Computed values

Cs2KSb2Br9 (No. 164) was studied in r2SCAN+rVV10, where its theoretical density equals 4.16 g cm⁻³, its energy relative to competing phases equals 18 meV/atom and its atomisation energy per atom equals 2.83 eV atom⁻¹.
Na2GeTeO6 (No. 163) was studied in HSE06+D3, where its magnetic moment equals 0.00 Bohr magnetons per atom.